PBEsol gives PtCu₂ [Immm] an average DOS within approximately ±0.4 eV of the Fermi level of 0.491 states/eV per atom.
MEAM (force field) predicts that the (112̄0) FePt surface [R3̄m] (thickness t = 8.1 Å) has a surface energy per unit area of 2.62 J/m2.
PET-MAD-S 1.6 (machine-learned potential) gives MgCd₂Ag₃ [P3̄m1] an average volume per atom of 18.5 Å3/atom.
PBEsol gives a neutral Pb interstitial in PbSnTe2 [R-3m] (28-atom cell) a maximum host-atom displacement Δr_max of 3.265 angstrom.
WC predicts that the (110) NbBi surface [I4₁md] (thickness t = 4.1 Å) has a work function of 4.44 eV.
PBE+D3(BJ) gives the (101̄1) InGaO₃ surface [R3̄] (thickness t = 8.6 Å) a surface energy per unit area of 1.85 J/m2.
PBE+D3(BJ) gives WMoS₄ [Cm] a formation energy from the elements of -0.98 eV per atom.
PBE+D3(BJ) predicts that a free-standing 2D crystal of TaSnSe₄ [P2/m] (1 layer thick) has a cleavage energy Ecl of 0.44 J/m2.